NbAsP (#129); PET-OMat-S (machine-learned potential); volume: 16.3 Å³ per atom
PtAg5 (Cmmm); mBEEF; volume: 16.8 Å³ per atom
Ir₂Ni₄In₂BC (#139); DFT-PBEsol; volume: 12.4 Å³ per atom
BaAuIn₃ (#107); PET-OMat-S (machine-learned potential); volume: 29.0 Å³ per atom